Mg3PdGa2Al3 (P-62m) / DFT (LDA) (remark: doubtful) / average DOS within approximately ±0.2 eV of the Fermi level 0.340 states/eV per atom